Calculated properties

| Crystal | Symmetry | Case | Functional | Remark | Result |
|---|---|---|---|---|---|
| 4H-SiC | - | Si-Mg pair (SiC–MgSi), quasi-cubic (k) C and Si sites, total magnetic moment 2 μ_B for q = +2 and 1 μ_B for q = +1, metastable configuration for q = +1 | r2SCAN | one charge is never the lowest (negative U); it has rearranged away from the named sites; from an extrapolated curve; such barriers missed their lab check, and real ones can be far lower | electron capture barrier E_b (classical, CCD, initial charge state q = +2) 0.36 eV |
| monoclinic P21/c HfO2 with 12.5% cation-site Sc doping and 3.12% of O sites vacant for charge compensation | - | coherent with the (001) plane of the polar phase at -2% biaxial strain, in its own most stable orientation, one SQS supercell (Hf28Sc4O62) | PBEsol | not checked against measurements | energy relative to the polar o-phase (Pca2_1) film -40.0 meV per formula unit |
| bixbyite In2O3 | Ia-3 | Hg on In's site, charge 0, spin 1/2, on the In site with 6 O at a mean 2.19 Å, about C2 symmetry | HSE06 | - | total net spin on mercury atoms 0.21 electrons; total net spin on indium atoms -0.02 electrons; total net spin on oxygen atoms 0.81 electrons |
| Ni2Si | Pnma | S migration by the interstitial mechanism, at the highest saddle for diffusion along [010], S next to 6 Ni and 3 Si, host Si displaced off the lattice sites | r2SCAN | - | net Bader charge of sulfur -1.22 e; V_Bader(S) 13.4 Å3 |
| a bilayer of MoSiGeN4 (N-Ge-N-Mo-N-Si-N from the bottom) on WSi2N4 in AbBcBbA BcCaCcB stacking | - | sites lettered from the bottom, anions in capitals, strained to a common lattice | optB86b-vdW | not checked against measurements | van der Waals gap (distance between facing atomic planes) 2.915 Å; ΔV (top vacuum − bottom vacuum) 692.6 mV; frequency of the shearing vibration between rigid layers 16.6 cm⁻¹; out-of-plane rigid-layer mode frequency 28.5 cm⁻¹ |
| pristine (10-10) surface of wurtzite ZnO | - | ordered monolayer of the carboxylic acid C7HF5O2 (R-COOH → RCOO* + H*, R = pentafluorophenyl, H* on a surface anion), molecular coverage 2.98 nm⁻², 1 per periodic cell | BEEF-vdW on rev-vdW-DF2 geometries | this kind of calculation missed its lab check; such changes were mostly too negative | vacuum level shift ΔE_vac on coating, excluding band bending 0.17 eV |
| acetic acid adsorbed on α-cristobalite SiO2(101) with 4.9 Cl per nm² | - | molecular adsorption, coverage 0.61 nm⁻² | HSE06-D3//r2SCAN+rVV10 | not checked against measurements | adsorption energy, negative when adsorption is favourable -0.40 eV |
| amorphous In-Ga-Zn oxide (In:Ga:Zn = 3:1:1) | - | hydroxyl's H at interstitial H (charge -1; with two electrons trapped on metals) | LAK on r2SCAN geometries | such values missed their lab check, which had only other elements; a learned potential made the glass; most sites may ionize in a larger cell; some sites aren't minima in HSE06; most sites include a lasting rearrangement of the glass; most sites are probably less stable than at charge +1 | mean magnitude of the ²H quadrupolar coupling constant C_Q over the 4 sites whose O is bonded to 1 In and 2 Zn 0.204 MHz |
| reactant complex of the gas-phase ligand exchange Al(C2H5)2(CH3) + Al(CH3)3 → Al(C2H5)(CH3)2 + Al(C2H5)(CH3)2 | - | multiplicity: singlet | ωB97X-D3(BJ) | - | internuclear distance R(Al–C) for the longer bond formed on going from reactants to products 3.73 Å; bond order from Mayer analysis of the longer Al–C bond formed on going from reactants to products 0.00 |
| gas-phase addition of HI to MoOCl3 to form Mo(OH)Cl3I | - | - | transition-state theory with Eckart tunneling on CCSD(T)//ωB97X-D3(BJ) | not checked against measurements; may be far slower at low pressure; its basis overbinds saddles with such heavy atoms, so the barrier is probably too low | common logarithm of the high-pressure limiting rate coefficient in cm³ molecule⁻¹ s⁻¹ at 100 °C -21.5; common logarithm of the high-pressure limiting rate coefficient in cm³ molecule⁻¹ s⁻¹ at 200 °C -20.0; common logarithm of the high-pressure limiting rate coefficient in cm³ molecule⁻¹ s⁻¹ at 300 °C -19.0; common logarithm of the high-pressure limiting rate coefficient in cm³ molecule⁻¹ s⁻¹ at 400 °C -18.2 |
| reaction NiCp(NO)* → Ni(cyclo[CCHCHCHCH])(NO)* + H* on Ni/Si-terminated NiSi(111) precovered with 2.6 Si per nm² | - | slab area 1.16 × 10⁻¹⁴ cm² per cell | harmonic transition-state theory on rev-vdW-DF2 | this method missed its lab check on clean surfaces' barriers; an adsorbed state may be short-lived; may be too fast, as any rise to the separated fragments isn't counted | log10(k_f/s⁻¹) at 200 °C 0.4; log10(k_f/s⁻¹) at 300 °C 2.6; log10(k_f/s⁻¹) at 400 °C 4.1 |
| amorphous phase of In-Ga-Zn-O with 1:4:1 cation stoichiometry | - | O atom (bonded to 1 In and 2 Ga; to 1 In and 3 Ga without the defect; 2.90 Å from the defect) at an O vacancy holding two H (charge 0; as two H on metals; the missing O was bonded to 1 In, 1 Ga and 1 Zn; nearest metals Ga at 1.7 Å, Zn at 2.1 Å, In at 2.3 Å, Ga at 3.3 Å and Ga at 3.7 Å) | r2SCAN | not checked against measurements; a learned potential made the glass; with the core hole its sign may differ | O 1s XPS binding energy shift (initial-state approximation) referenced to the mean of all O sites in the defect-free film 0.20 eV; initial-state O 1s core-level binding energy shift relative to the same atom in the defect-free structure 0.01 eV |
| bromellite (BeO) | - | interstitial As atom (As_i), q = +3, defect density 1×10²⁰ cm⁻³, without phonon-carrier scattering, orientational average | HSE06 (partly with r2SCAN force constants) + T-matrix and Boltzmann transport | the same calculation in r2SCAN missed its lab check on dopants that give free carriers; the defect's scattering is probably a little low | k_L (T = 200 K) 124 W m-1 K-1; k_L (T = 400 K) 85.9 W m-1 K-1; k_L (T = 600 K) 69.7 W m-1 K-1 |
| Co | #194 | [1-210] step (for a miscut toward (10-10)) on the (10-11) surface, monolayer-high step on the unreconstructed (40-43) vicinal surface, 17.0 Å wide terraces with closely spaced top two planes, edge termination second lowest in PBEsol energy, with 6-fold coordinated Co as its least coordinated atom | RPBE on rescaled PBEsol geometries | such dipoles came out smaller than the few measured ones | electric dipole moment of one repeat length of step (positive for work function change ΔΦ < 0) 0.201 D |
| Nb_5 cluster on TiN(111) with NH at 100% of the next-layer N sites | - | lowest-energy isomer identified, without surface reaction | RPBE | the same calculation in r2SCAN+rVV10 missed its lab check; a much lower form may have been missed; a larger cell may hold a lower, longer shape; rests on an intact structure that is metastable against reacting with the surface; an idealized termination; the flat form isn't level | E_b/n relative to isolated adatoms (positive = attractive) 0.37 eV; ΔE for detaching one adatom to infinite separation on the surface 0.31 eV; per-atom energy with the bulk metal as zero 1.79 eV; cluster binding energy per atom with respect to atoms in vacuum (> 0 if bound) 4.59 eV; fragmentation energy into adsorbed clusters of 3 and 2 atoms 0.79 eV |
| substitutional Zn on the Si site 0.5 Å below the Si/Ti-terminated C54-TiSi2(131) surface | - | crystal axes a, b, c in order of increasing length | r2SCAN+rVV10 on rescaled rev-vdW-DF2 geometries | the same calculation in rev-vdW-DF2 missed its lab check on pure metals | E_f(Zn_Si) with respect to solid Zn and Si 0.48 eV; energy change on moving the impurity to this site from an equivalent site 4.6 Å below the surface -0.61 eV |
| substitutional tantalum on an nickel site in a-Ni55W45 | - | mean of the per-site values | r2SCAN | this method missed its lab check; a learned potential made the glass; only 1 site gave a value; sites were chosen for an easy hop of the host's atom | vacancy-hop activation energy relative to Ni self-diffusion (migration barrier difference minus binding energy) -0.80 eV |
| aqueous H2O2 oxidation of the Ge–H bond in the SiGe model cluster Ge(SiH3)(OH)2–H | - | 3 additional explicit water molecules, 1 M etchant, stepwise oxidation | ωB97M-V/SMD//B3LYP-D4 | this method missed its lab check | ΔE_el(separated reactants → reactant complex) -43.8 kJ mol⁻¹; TS1 electronic energy relative to infinitely separated reactants (Ge-O bond forming, 2 H transfers) 27.2 kJ mol⁻¹; electronic energy change on forming the intermediate adduct from the isolated reactants 21.2 kJ mol⁻¹; ΔE_TS2 vs. isolated reactants, H-O formation + Ge-H scission + O-O scission 90.6 kJ mol⁻¹; electronic energy change from the isolated reactants to the product complex -430.9 kJ mol⁻¹ |
| Ga dangling bond backed by two As atoms and one O atom near the Al2O3 interface with the cation-terminated (001) face of In0.5Ga0.5As | - | 0.5 Å into the In0.5Ga0.5As from interface 1, the upper cation-terminated (001) face of In0.5Ga0.5As against Al2O3, total charge 0, reaction: among the atoms of Ga-H + HCl, a step that breaks Cl-H and forms In-Cl, Al-O and H-H | r2SCAN+rVV10 | one path at one site in one model; the H2 is bound to the site; the start is hardly a minimum; not checked against measurements | IS energy vs. isolated neutral passivated site + HCl(g) -0.36 eV |
| gas-phase dissociative electron attachment e⁻ + NiH(iPr-amd) → Ni(iPr-amd) + H⁻ | - | iPr-amd: N,N'-diisopropylacetamidinato | B2GP-PLYP-D3(BJ)//ωB97X-D3(BJ) | not checked against measurements | reaction threshold energy from thermochemistry at 0 K 1.54 eV |
| hydroxylated hexagonal La2O3(0001) surface at a coverage of 10.0 OH nm⁻² | - | surface O atom (bonded to 2 La, and to Ta of the adsorbate; level with the adsorbate-free surface's top heavy atom) beside the adsorbed product of the step O-H* + O-Ta(NMe2)4* → (O)2Ta(NMe2)3* + HNMe2 (earlier: Ta(NMe2)5 binds at O-H and loses NMe2 as HNMe2), surface coverage 0.83 nm⁻² | HSE06 ΔSCF on r2SCAN+rVV10 geometries | its lab check passed, but had no case like this; one of several forms of this termination; the surface is metastable, as it has a lower form; the product may have lower forms; a little less sure, as it converged slowly | O 1s core ionization energy (relative to the vacuum level of the surface with no adsorbate, calibrated using one experimental peak) 532.66 eV |
| the aqueous cleavage of the Ge-O bond of Ge(GeH3)3-OH (a cluster model of germanium) by HF2⁻ | - | 3 further explicit waters, etchant at 1 mol/L, associative path | r2SCAN-D4/SMD//B3LYP-D4 | this method missed its lab check; no saddle was found, so a constrained structure stands in for it | G(TS3, Ge-O breaking) − ΣG(isolated reactants) at 25 °C 26.1 kJ mol⁻¹ |
| SiHCl3* dissociation into SiCl3* and H* on the Si-terminated (112) surface of tetragonal WSi2 with 8.0 preadsorbed Cl atoms per nm² | - | slab area 1.24 × 10⁻¹⁴ cm² per cell | r2SCAN+rVV10//rev-vdW-DF2 | the same calculation in rev-vdW-DF2 missed its lab check on clean surfaces' barriers; the surface itself rearranges; counts from the reactant's rearranged layer; the top may be too high, as its layer is in a higher form than the reactant's; may include a further rebuilding of the surface; it binds differently on the clean surface | E_TS(covered) − E_TS(clean), both relative to the gas phase 2.42 eV |
| an extra Bi atom in amorphous Ti38B25N37 | - | relaxed from the largest voids, mean over sites | r2SCAN | this method missed its lab check; a learned potential made the glass; other atoms move most in some hops; single hops understate the barrier to diffusion | lowest hopping barrier (single jump) 3.06 eV; E_sol at the saddle point of the easiest hop, referenced to bulk Bi 6.54 eV |
| aqueous reaction Si(OH)3-NHSiH3 + HF2⁻ (Si–N scission, SiN_x cluster model) | - | 2 additional explicit H₂O, etchant at 1 mol L⁻¹, alternative pathway (associative) rather than the lowest found | PBE0-D3(BJ)/SMD//B3LYP-D4 | this method missed its lab check; ωB97M-V's Si-N barriers are far below those from measured etch rates | maximum Gibbs energy rise from the reactants or any minimum to a later transition state at 25 °C 61.2 kJ mol⁻¹ |
| gas-phase TaCl5 + GeH4 ligand-exchange product complex before dissociation into TaHCl4 and GeH3Cl | - | multiplicity: singlet | ωB97X-D3(BJ) | - | d(Ta–Cl) for the bond broken by the reaction 2.75 Å; Mayer bond order of the reaction's scissile Ta–Cl bond 0.34; d(Ge–H) for the bond broken by the reaction 2.59 Å; Mayer bond order of the reaction's scissile Ge–H bond 0.04; Ta–H distance (bond formed in the reaction) 1.75 Å; Ta-H Mayer bond order (bond formed by the reaction) 0.90 |
| first intermediate in the aqueous oxidation of the Si-Si bond of SiH2(NH2)-SiH3 (a cluster model of silicon-rich nitride) by H2O2 | - | 3 further explicit waters, etchant at 1 mol/L, multistep oxidation; at this point: with the bond whole | ωB97M-V/SMD//B3LYP-D4 | - | WBI(Si–Si_leaving) 0.96; intrinsic atomic orbital (IAO) charge on the Si center 0.67 e; IAO partial charge of the leaving silicon atom 0.52 e |
| titanium-doped germanium (Fd-3m) with a substitutional dopant concentration of 3.4×10²⁰ cm⁻³ (0.781 at.%) | - | neutral dopants on a regular lattice, r2SCAN cell of the dopant-free crystal, SOC off, L valley used for the CBM | HSE06 on r2SCAN geometries | this method missed its lab check; other states lie between the host-like edges; the band edge that is followed isn't the host's outermost in this method | theoretical E_g(doped) − E_g(undoped), taken between host-like band edges 0.103 eV |
| monoclinic HfO2 | P21/c | Ca on Hf's site next to N on O's site, charge -2, spin 1/2, on the O site with 4 Hf at a mean 2.20 Å, about C1 symmetry, nucleus: Hf with 6 O at 2.04 to 2.30 Å and 1 N at 2.14 Å, 2.14 Å from the atom with the most spin | HSE06 | the isotropic part lacks core polarization | A_iso(¹⁷⁷Hf) -19.3 MHz; ¹⁷⁷Hf anisotropic hyperfine parameter b (A∥ = a + 2b) 1.00 MHz |
| OH-terminated α-Al2O3(1-102) with 4.1 terminal OH nm⁻² and 4.1 bridging OH nm⁻² | - | band of the O-H stretch of OH bonded to three Al (one mode per cell) at the reacting site after the step O-H* + HfCl4 → O-HfCl3* + HCl, computational cell 1.2 nm² in area | r2SCAN+rVV10 | not checked against measurements; the product may have lower forms | absolute IR intensity A per cell (E-field perpendicular to the surface) 11 km/mol |
| amorphous phase of In-Ga-Zn-O with 1:2:1 cation stoichiometry | - | In atom (bonded to 5 O; 2.63 Å from the defect) at interstitial H (charge -1; as a hydroxyl; nearest metals In at 2.6 Å, In at 2.6 Å, Ga at 2.7 Å, Ga at 2.8 Å and Ga at 3.0 Å) | HSE06 on r2SCAN geometries | such values missed their lab check, which had only other elements; a learned potential made the glass; metals trap two of the electrons, and in HSE06 such forms are almost never as stable as charge +1; includes a lasting rearrangement of the glass | quadrupole coupling constant C_Q of ¹¹⁵In 383 MHz |
| amorphous In-Ga-Zn oxide (In:Ga:Zn = 10:1:1) | - | O atom (bonded to 4 In; 2.76 Å from the defect) at an O vacancy holding two H (charge +2; as one H on metal and a hydroxyl; the missing O was bonded to 2 Ga and 1 Zn; nearest metals Ga at 1.8 Å, Zn at 1.9 Å, Ga at 2.8 Å, Ga at 3.2 Å and In at 3.5 Å) | LAK on r2SCAN geometries | such values missed their lab check; a learned potential made the glass | ¹⁷O quadrupole coupling constant (C_Q) 3.07 MHz |